{"compound": "(V_O + N) near the interface of In₀.₅Ga₀.₅As(110) with overlying Al₂O₃", "system": "in amorphous Al₂O₃, 0.3 Å from interface 1, where Al₂O₃ meets the top (110) surface of In₀.₅Ga₀.₅As", "method": "HISS", "remark": "one site in one model; one charge is only metastable; includes a wider rearrangement of the stack; the same calculation in HSE06 missed its lab check", "E(+2/+1) − EV, with EV of In₀.₅Ga₀.₅As [eV]": -1.05, "E(+1/0) − EV, with EV of In₀.₅Ga₀.₅As [eV]": -0.15}